First-principles data

When HfZr3O8 (space group P-1) is calculated with r2SCAN meta-GGA, the theoretical density is 6.84 g cm⁻³, the formation energy ΔEcp relative to the most competing phases is 0 meV per atom and the cohesive energy Ec is 7.60 eV per atom.

When triclinic Bi2FeTe5 (space group P-1, no. 2) is calculated with r2SCAN+rVV10, the theoretical density is 7.16 g cm⁻³, the formation energy ΔEcp relative to the most competing phases is 58 meV per atom, the cohesive energy Ec is 2.96 eV per atom and the total density of states (TDOS) at EF is 0.24 per eV per atom.

When orthorhombic ScAlP2 (space group Pmn21, no. 31) is calculated with r2SCAN+rVV10, the ΔEf is -1.0 eV per atom.

When orthorhombic ZnFeAuSe3 (space group P21212, no. 18) is calculated with r2SCAN+rVV10, the maximum on-site magnetic moment is 3.30 Bohr magnetons, the magnetisation μ0M is 0.00 T, the spin polarization ratio at the Fermi energy (absolute value) is 0.00 % and the energy of the lowest non-ferromagnetic order relative to the ferromagnetic state is -253 meV per magnetic atom.